First-principles data

Calculations on interstitial C in monoclinic ZrO2 in P21/c (net spin 1 μB at charge -3 and 0 μB at charge -4, in a metastable form at charge -3) with DD-r²SCAN (remark: one charge is never the lowest (negative U); the same atoms are lower as another defect) yield a trap level E_t − E_v (3-/4-) of 3.91 eV and a trap depth E_c − E_t (3-/4-) of 2.10 eV.
With optB88-vdW//rev-vdW-DF2, we obtain for the elementary step CH3* → CH2* + H* on the Al/Cu-terminated η2-CuAl(001) surface, with cell axes ordered b < c < a (remark: the same calculation in rev-vdW-DF2 missed its lab check) an E_a from the adsorbed reactant of 1.79 eV.
Calculations on an O atom (bonded to 2 In and 1 Ga at 1.82 to 2.13 Å) in amorphous In-Ga oxide (In:Ga = 1:1) (defect-free, quenched sample 5) with HSE06 on r²SCAN geometries (remark: such values missed their lab check; a learned potential made the glass) yield a NQCC C_Q for ¹⁷O of 5.13 MHz.
Calculations on the N_O-La_Zr associate in HfO4Zr in Pc, no. 7 (an ordered alloy, in its lowest form at each charge) with DD-r²SCAN (remark: not checked against measurements) yield a P_min (q = 0), lowest principal value of the elastic dipole tensor P_ij (P > 0 for expansion) of 11.6 eV, an intermediate eigenvalue of the elastic dipole tensor in charge state 0 (positive for lattice expansion) of 19.9 eV and a largest eigenvalue of the defect force-dipole tensor at charge 0 (positive when the defect expands the lattice) of 21.6 eV.
With r2SCAN, we obtain for (100) cleavage with Ge replacing Cu atoms at the fracture plane in Cu in Fm-3m, no. 225 (3.92 Ge per nm² or 1 per 4 primitive cells of the plane, neutral cell, cut between atomic planes 1.79 Å apart) (remark: not checked against measurements) a relaxed cleavage energy (sum over both faces) of 3.00 J/m2.
Calculations on a Si atom (bonded to 1 H at 1.51 Å, 3 O at 1.66 to 1.76 Å and 1 N at 1.92 Å; bonded to the added H; 2.0 Å into the amorphous SiO2 from the interface at the Si face (0001) of 4H-SiC) at interstitial H (charge -1; 3.1 Å into the amorphous SiO2 from the interface at the Si face (0001) of 4H-SiC) in a stack of nitrided 4H-SiC/SiO2 stack with (0001) and (000-1) interfaces with HSE06 ΔSCF (remark: atoms' shifts narrowly missed their lab check; one small model of the interface; the frozen core made Si's shifts 12% too large in test molecules) yield a defect-induced shift in the Si 2p binding energy of the same atom of -1.50 eV.
With HSE06 on r²SCAN geometries, we obtain for C-substituted cubic BN (F-43m) ([C] = 5.3×10²¹ cm⁻³, 6.25% of B sites) (periodic array of neutral dopants, at the undoped r2SCAN lattice, site symmetry 3m, no spin-orbit coupling) (remark: not checked against measurements) a total magnetization per dopant atom of 1 Bohr magnetons, an atom-resolved magnetic moment M(C) of 0.44 Bohr magnetons and a magnetic moment on the nearest neighbors of C of 0.13 Bohr magnetons.
Calculations on Al(CH3)3Cl adsorbed on Al-terminated D023-ZrAl3(110) with rev-vdW-DF2 yield a d(C_ads–Al_surf), shortest of 2.53 Å, a d(Cl_ads–Al_surf), shortest of 2.33 Å, a maximum Al-C bond length within the adsorbate of 2.04 Å and an Al–Cl bond length in the adsorbate of 2.44 Å.
Calculations on the third transition state in the aqueous cleavage of the Si-O bond of SiF-O at a corner of the prism Si6O9, on the edge between its two triangles, whose other corners bear H (a cluster model of SiO2) by water (3 further explicit waters, in pure water, associative path; at this point: 2 H transfers) with ωB97M-V/SMD//B3LYP-D4 yield a Wiberg bond index (WBI) for the Si-O bond to the departing group of 0.37, a net atomic charge of the silicon centre from intrinsic atomic orbitals of 1.92 e and an IAO-derived partial atomic charge on the O being displaced of -0.88 e.
Calculations on gaseous InFBr (name: bromofluoroindium) with binary-encounter-Bethe (BEB) theory on G0W0 levels//ωB97X-D3(BJ) (remark: not checked against measurements) yield a total ionization cross section at an incident electron energy of 10 eV of 0.0512 Å², a total ionization cross section at an incident electron energy of 12 eV of 0.478 Å², a total ionization cross section at an incident electron energy of 15 eV of 1.77 Å², a total ionization cross section at an incident electron energy of 20 eV of 3.88 Å², a total ionization cross section at an incident electron energy of 30 eV of 6.51 Å² and a total ionization cross section at an incident electron energy of 50 eV of 8.83 Å².
Calculations on an O atom (neighbours Zn at 2.00 Å (which has 4 O), In at 2.11 Å (5 O), Zn at 2.15 Å (4 O), In at 2.22 Å (5 O); 3.76 Å from the defect) at an O vacancy holding one H (charge -1; as H on metal; the missing O was bonded to 2 In and 2 Zn; nearest metals In at 1.6 Å, In at 2.0 Å, Zn at 2.1 Å, Zn at 3.2 Å and Zn at 3.5 Å) in amorphous In-Ga-Zn-O (In:Ga:Zn = 5:1:3) with LAK on r²SCAN geometries (remark: such values missed their lab check; a learned potential made the glass; metals trap two of the electrons, and in HSE06 such forms are almost never as stable as charge +1) yield a NQCC C_Q for ¹⁷O of 2.51 MHz and an electric field gradient asymmetry parameter of 0.87.
Calculations on an O atom (bonded to 4 In; 3.84 Å from the defect) at interstitial H (charge -1; as H on metal; nearest metals In at 1.8 Å, In at 1.9 Å, In at 2.1 Å, Zn at 3.1 Å and In at 3.4 Å) in amorphous In-Zn oxide (In:Zn = 5:1) with HSE06 on r²SCAN geometries (remark: such values missed their lab check; a learned potential made the glass; the structure isn't a minimum in HSE06; usually not the lowest form at this charge) yield a NQCC C_Q for ¹⁷O of 3.45 MHz.
Calculations on the reaction Hf-O + HBr → Hf-Br + H-O of one molecule with one Hf-O bond in Hf2Si2O5N2 (amorphous) (at one 2.02 Å bond picked for a low transition state, with the attacked Hf bonded to 3 O and 2 N, and the leaving O to 1 Si and 1 Hf at an angle of 104° to the bond) with transition-state theory on r²SCAN+rVV10 (remark: not checked against measurements; a learned potential made the glass; the attacked bond doesn't fully break; no tunnelling or back reaction) yield a log10 of the frequency factor in s⁻¹ at 25 °C, zero-point term included of 13.4, a log10 of the frequency factor in s⁻¹ at 400 °C, zero-point term included of 13.2 and a log10 of the frequency factor in s⁻¹ at 900 °C, zero-point term included of 13.2.
Calculations on the reaction SiH3CH3(g) → SiH3* + CH3* (dissociative adsorption; SiH3 goes to the Ge rest atom and CH3 to the Ge adatom) at an adatom and the nearest rest atom (bare Ge and bare Ge) on clean Ge(111)-2×2 adatom surface (1.66 nm² cell) with transition-state theory on rev-vdW-DF2//r²SCAN+rVV10 (remark: r2SCAN+rVV10 missed its lab check on barriers) yield a log10 of the gas-surface reaction rate in s⁻¹ per free site at a reactant gas pressure of 1 Torr and 300 °C of -11.2, a log10 of the gas-surface reaction rate in s⁻¹ per free site at a reactant gas pressure of 1 Torr and 400 °C of -9.3, a log10 of the gas-surface reaction rate in s⁻¹ per free site at a reactant gas pressure of 1 Torr and 500 °C of -7.9, a log10 of the rate coefficient in s⁻¹ for crossing the barrier out of the adsorbed state at 300 °C of -3.8, a log10 of the rate coefficient in s⁻¹ for crossing the barrier out of the adsorbed state at 400 °C of -1.6 and a log10 of the rate coefficient in s⁻¹ for crossing the barrier out of the adsorbed state at 500 °C of 0.0.
Calculations on a Si dangling bond (backed by three Si, a centre of the Pb family) with added OH near the interface of SiO2 on Si0.75Ge0.25(110) coherently strained to Si (0.8 Å into the Si0.75Ge0.25 from interface 2) with HSE06 (remark: one site in one model) yield an integrated spin density in charge state 0 of 0.00 Bohr magnetons.
Calculations on NbBr5 adsorbed on I-precovered (5.2 nm⁻²) Si-terminated NbSi2(10-12) (1.53 nm² cell) with rev-vdW-DF2 (remark: a rough estimate, and no saddle; the path's top lies elsewhere) yield a molecular penetration barrier of the covering layer, gas-phase reference of 0.24 eV.